* transfer of one oxygen atom from adsorbed MoO(OH)Cl to the Mo/N-terminated β-Mo₂N(001) surface to leave adsorbed Mo(OH)Cl: harmonic transition-state theory on optB88-vdW//rev-vdW-DF2 (remark: the same calculation in rev-vdW-DF2 missed its lab check on barriers) log10(kf/s⁻¹) at 200 °C 0.3, log10(kf/s⁻¹) at 300 °C 2.5, log10(kf/s⁻¹) at 400 °C 4.0, log10 of the reverse rate constant in s⁻¹ at 300 °C, per site at unit coverages 8.0
* outward diffusion of F at the Rh(111) surface, 1.8 F atoms/nm², from its most stable site 2.15 to 4.3 Å deep to that on the surface: r2SCAN+rVV10 on rescaled rev-vdW-DF2 geometries (remark: not checked against measurements; the slab may have a lower magnetic state; metastable, as a structure with a displaced host atom lies lower; a lower minimum on the inner side makes the barrier from there higher; the saddle leads to a state with a displaced host atom) ZPE-uncorrected overall barrier 1.72 eV
* a-SiO₂ (4.1 OH/nm²), reaction [C11H19O2]* + Hf(NMe2)4 → NMe2* + [C11H19O2]Hf(NMe2)3 (Hf(NMe2)4 = tetrakis(dimethylamido)hafnium) at a full inhibitor layer of 2,2,6,6-tetramethyl-3,5-heptanedione (enol) (bound by Hthd + OH* → C11H19O2* + H2O; 1.4 per nm²), 1.45 nm² supercell, gas pressure 10 Pa: transition-state theory on r2SCAN+rVV10 (remark: not checked against measurements; a higher saddle may lie on the way; one patch of a glass that a learned potential made; the reference layer relaxed to a lower form; the slab has a lower form; with estimated vibrations) log10 of the site-normalised net rate (s⁻¹) at 150 °C, parallel reactions not considered -34.7, log10 of the site-normalised net rate (s⁻¹) at 250 °C, parallel reactions not considered -29.1, log10 of the site-normalised net rate (s⁻¹) at 350 °C, parallel reactions not considered -25.3
* InGaZnO₄ (P2/m), defect pair of Zn on the Ga site and N at the O position, Ga and Zn ordered in rows, charge +1, spin 1/2, on the O site with 2 Ga and 2 Zn at a mean 1.99 Å, about Cs symmetry, nucleus: Ga with 3 O at 1.84 Å and 1 N at 1.88 Å, 1.88 Å from the atom with the most spin: PBEsol on HSE06 geometries (remark: this charge is never the stable one) nuclear quadrupole coupling constant (NQCC) of gallium-69 15.4 MHz, site spin magnetisation (Voronoi-cell integration) 0.003 electrons
* amorphous phase of In-Ga-Zn-O with 5:1:3 cation stoichiometry, In atom (neighbours O at 2.06, 2.09, 2.12, 2.19 and 2.32 Å; nearest metal In at 3.06 Å; 2.27 Å from the defect) at an O vacancy (charge +2; the missing O was bonded to 3 In; nearest metals In at 2.3 Å, In at 2.6 Å, In at 2.6 Å, Zn at 2.9 Å and In at 2.9 Å): r2SCAN meta-GGA (remark: not checked against measurements; a learned potential made the glass; without the cell's charged background, about 0.2 eV higher per unit of positive charge; with the core hole its sign may differ) ΔEB(In 1s, initial state) with respect to the pristine-film In average 0.28 eV, initial-state In 1s core-level binding energy shift relative to the same atom in the defect-free structure 0.46 eV
* In-Ga-O in the amorphous phase (In:Ga at. ratio 3:1), O atom (of a hydroxyl; neighbours In at 2.18 Å (which has 6 O), In at 2.21 Å (5 O), In at 2.24 Å (6 O); H at 0.988 Å; 0.99 Å from the defect) at interstitial H (charge +1; as a hydroxyl; nearest metals In at 2.5 Å, In at 2.6 Å, In at 2.8 Å, In at 2.9 Å and In at 2.9 Å): r2SCAN meta-GGA (remark: such values missed their lab check; a learned potential made the glass) ¹⁷O quadrupolar coupling constant C_Q -4.89 MHz, asymmetry parameter η of the electric field gradient tensor 0.28
* Cu (Fm3̄m), unsupported 1.07-nm-thick nanosheet with (100) faces, made, thickness: 6 atomic layers, adsorbate: F (ordered, top side only), coverage: 7.8 atoms/nm²: r2SCAN meta-GGA (remark: not checked against measurements) surface binding energy per adsorbed F atom with respect to ½ F₂ (negative if favourable, not ZPE-corrected) -3.21 eV
* single gas-phase pair of neutral Sr and I atoms, collision: head-on, energy: CM frame, electronic state: lowest found: scalar-relativistic ωB97M-V (remark: not checked against measurements) distance of closest approach r0 at E = 1 eV 2.236 Å, distance of closest approach r0 at E = 3 eV 2.132 Å, distance of closest approach r0 at E = 10 eV 1.915 Å, distance of closest approach r0 at E = 30 eV 1.625 Å, distance of closest approach r0 at E = 100 eV 1.267 Å, distance of closest approach r0 at E = 300 eV 0.965 Å
* oxygen vacancy in 1:3:6 amorphous In-Ga-Zn oxide (In:Ga:Zn cation ratio), simulation cell of 154 atoms, sample ID 8, Fermi level at the conduction band bottom, energies vs. ½O₂: HISS (remark: a learned potential made the glass; not checked against measurements) minimum formation energy among the sites for charge +2 3.72 eV, minimum formation energy among the sites for charge 0 2.98 eV
* amorphous HfO2 with 6.7 OH per nm², reaction [C6H6N]* + Hf(OtBu)4 → OtBu* + [C6H6N]Hf(OtBu)3 (Hf(OtBu)4 = tetrakis(tert-butoxo)hafnium) at a full inhibitor layer of aniline (bound by aniline + OH* → C6H6N* + H2O; 4.2 per nm²), less one molecule per cell,, 1.19 nm² cell, gas at 10 Pa: transition-state theory on ωB97M-V//r2SCAN+rVV10 (remark: not checked against measurements; an unconfirmed saddle; crowded by its periodic images; one patch of a glass that a learned potential made; with estimated vibrations) log10[k(250 °C)/s⁻¹] for the adsorbed precursor state reacting -3.7
* adsorbed aniline on the bare (110) surface of tantalum, molecular adsorption, coverage 0.81 nm⁻²: r2SCAN+rVV10 closest bonding distance of adsorbate C to surface Ta 2.32 Å, closest bonding distance of adsorbate N to surface Ta 2.31 Å, closest bonding distance of adsorbate H to surface Ta 2.30 Å, largest Δr(C–C) upon adsorption 0.069 Å, largest change in C-N bond length on adsorption 0.036 Å, largest change in C-H bond length on adsorption 0.023 Å
* V₃B₂ (P4/mbm): LAK (remark: not checked against measurements) resistivity–mean free path product for transport along a, constant-λ approximation 17.5 ×10⁻¹⁶ Ω m², (ρ₀λ)_c, constant mean free path 10.3 ×10⁻¹⁶ Ω m², direction-averaged ρ₀λ product (constant mean free path approximation) 14.2 ×10⁻¹⁶ Ω m²
* diamond cubic Si (Fd3̄m), Ge-vacancy complex, charge +1, spin 1/2, about Cs symmetry, nucleus: Si with 3 Si at 2.34 Å, with the most spin: DD-PBE0 on HSE06 geometries (remark: sensitive to the k-mesh; rough, as it's sensitive to the k-mesh; the isotropic part lacks core polarization) A_iso(²⁹Si) -308 MHz, ²⁹Si anisotropic hyperfine parameter b (with A∥ = a + 2b) -51.3 MHz
* Ru(0001): cyclo[C(CHCH₂)CHCHCHCH]* → cyclo[C(CHCH)CHCHCHCH]* + H*: r2SCAN+rVV10//rev-vdW-DF2 (remark: not checked against measurements) ΔrE for separately adsorbed species -0.22 eV
* amorphous phase of In-Ga-Zn-O with 2:1:1 cation stoichiometry, H atom (of a hydroxyl; nearest O at 0.977 and 2.00 Å; its O has In at 2.18 Å (which has 5 O), In at 2.28 Å (6 O), In at 2.38 Å (5 O)) at interstitial H (charge +1; as a hydroxyl; nearest metals In at 2.6 Å, Ga at 2.6 Å, In at 2.7 Å, Ga at 2.8 Å and In at 2.8 Å): r2SCAN meta-GGA (remark: such values missed their lab check, which had only other elements; a learned potential made the glass) ²H QCC (C_Q) 0.262 MHz, asymmetry parameter η of the electric field gradient tensor 0.04
* initially clean GaN(101̄0) with 3.0 adsorbed HF molecules per nm², A = 0.99 nm² per surface cell: RPBE//r2SCAN+rVV10 vacuum potential energy step change from the unmodified surface, relative to the deep-slab potential 1.16 eV
* Sc-doped β-Ga₂O₃ (C2/m, 1.67% of Ga sites substituted, 6.3×10²⁰ cm⁻³), uncharged dopants in a regular array, each next to 6 oxygen atoms, r2SCAN lattice as before doping, SOC ignored: r2SCAN meta-GGA (remark: not checked against measurements) centre of the Sc d level in the conduction band measured from the top of the valence band 5.86 eV, energy above the valence band edge of the bottom of the conduction-band Sc d level 5.63 eV, top of the Sc d states in the conduction band, measured from the valence band maximum 6.10 eV, fractional occupation of the Sc d level in the conduction band 0.0 %, degree of localisation on Sc of the Sc d level in the conduction band 56 %
* amorphous Al2O3 with 7.2 F per nm², ligand transfer F* + AlCl(CH3)2 → Cl* + AlF(CH3)2, which hands Cl to a top Al atom (originally bonded to 2 O and 2 F), 1.11 nm² cell: r2SCAN+rVV10 (remark: one patch of a glass that a learned potential made; the surface is metastable, as it has a lower form) Cl-Al separation at the saddle point (bond formed in the reaction) 2.16 Å, Al-F separation at the saddle point (bond formed in the reaction) 1.74 Å, Al-Cl separation at the saddle point (bond broken in the reaction) 3.10 Å, F-Al separation at the saddle point (bond broken in the reaction) 1.87 Å, ω_imag at the TS, lower bound on its absolute value 101 cm-1
* Bi substituting for In in free-standing monolayer InSe: r2SCAN+rVV10 lowest-energy charge state for a mid-gap Fermi level 0.00 e
* wurtzite AlN with Gd on 8.33% of the cation sites, (0001) film at 0% biaxial strain, one quasi-random Al44Gd4N48 cell, single domain: r2SCAN meta-GGA (remark: not checked against measurements) stiffness tensor element c11 353 GPa, stiffness tensor element c12 137 GPa, stiffness tensor element c13 112 GPa, stiffness tensor element c33 334 GPa, stiffness tensor element c44 107 GPa
* clean RuAl(110), surface Ru atom (bonded to H, 6 Al and 4 Ru, and to C of the adsorbate; 0.1 Å above the adsorbate-free surface's top heavy atom; one of 3 alike) beside reacted (benzene)(1,3-cyclohexadiene)ruthenium (split into C12H13Ru (on Al and Ru) and H (on Ru)), adsorption density 1.00 nm⁻²: r2SCAN+rVV10 (remark: other products may be lower) Ru-H bond distance 1.81 Å, shortest Ru-Al bond distance 2.57 Å, longest Ru–Al bond length 2.72 Å, smallest bond length d(Ru–Ru) 2.95 Å, maximum Ru–Ru bond length 3.10 Å, substrate–adsorbate bond distance d(Ru–C) 2.08 Å
* layered hexagonal AlN co-doped with 8.33 cat% Mg and 8.33 cat% Si, held flat, no applied stress, one SQS realization with cell contents Al₄₀Mg₄Si₄N₄₈: HSE06 on r2SCAN+rVV10 geometries (remark: not checked against measurements) ΔE relative to wurtzite 209.7 meV per formula unit
* ZrO₂ in the polar orthorhombic Pca2_1 structure with La replacing 12.5% and Ti replacing 6.25% of the cations, charge-balanced by vacancies on 3.12% of the O sites, no applied stress, one SQS realization with cell contents Zr₂₆La₄Ti₂O₆₂: HSE06 hybrid DFT (remark: not checked against measurements; the polar phase is strongly distorted) Hill-averaged bulk modulus 170 GPa, Hill shear modulus, GH 62 GPa
* r-TiO₂ (rutile phase), (110) film at +3% biaxial strain, space group Ima2, the ideal rutile cell's axes a ≤ b: DFT (PBEsol) (remark: not checked against measurements) cell length a 4.627 Å, b lattice parameter 4.627 Å, c-axis lattice constant 3.027 Å, volume per f.u. 32.37 Å3, maximum deviation of the cell angles from 90° 2.6 deg